## an O vacancy with added SH near the interface of amorphous HfO2 on amorphous In2O3, 0.6 Å into the amorphous In2O3 from interface 1
hybrid DFT (HSE06) results
remark: one site in one model; shallow levels aren't counted; the passivant doesn't stay bonded at the defect; includes a wider rearrangement of the stack
most stable defect charge state with the Fermi energy at the amorphous In2O3 valence-band edge: 3 e
charge state of lowest formation energy at the conduction band minimum of amorphous In2O3: 1 e